Simulation summary

Task: estimate the HSE06 result for ordered InP0.8Sb0.2 in #119 (-3% biaxial strain in the (001) plane, other dimensions held).
Answer: calculated energy band gap 1.0 eV